First-principles data

At the r²SCAN+rVV10 level, AgAtCl5 (space group P-1) shows an avg. Bader charge (Ag) of 0.84 e, an avg. Bader charge (At) of 1.36 e and an avg. Bader charge (Cl) of -0.44 e.